Computed values

compound, system, theory, remark, result
polar o-HfO₂ with 12.5% of the cations replaced by Sn, "0 GPa, Hf₂₈Sn₄O₆₄ quasirandom supercell, single configuration", DFT (PBEsol), not checked against measurements, lattice constant a 5.242 Å; lattice constant b 5.016 Å; lattice constant c 5.050 Å
wurtzite ZnO with Mg on 16.7% of the cation sites, "(0001) film at +1% biaxial strain, one quasi-random Zn40Mg8O48 cell", r2SCAN meta-GGA, not checked against measurements, lattice constant a 3.273 Å; lattice constant c 5.137 Å
polar orthorhombic (Pca21) Hf0.5Zr0.5O2 with N on 9.38% of the anion sites and compensating vacancies on 4.69% of the O sites, "stress-free, one quasi-random Hf16Zr16O55N6 cell", DFT (PBEsol), not checked against measurements; a more distorted form of the stress-free polar phase is lower, lattice constant a 5.206 Å; lattice constant b 5.069 Å; lattice constant c 5.074 Å
Sr-site-substituted SrTiO₃ in the perovskite structure (3 Ba per 4 f.u.), "lowest-energy configuration found, zero stress, space group Pm, pseudocubic axes with a ≤ b ≤ c", DFT (PBEsol), not checked against measurements; a lower form of the perovskite cell exists, lattice constant a 3.960 Å; lattice constant b 3.969 Å; lattice constant c 3.969 Å; volume per formula unit 62.36 Å³; mean bond angle at the anions that join octahedra 173.1 degrees; largest deviation of a cell angle from 90° 0.1 degrees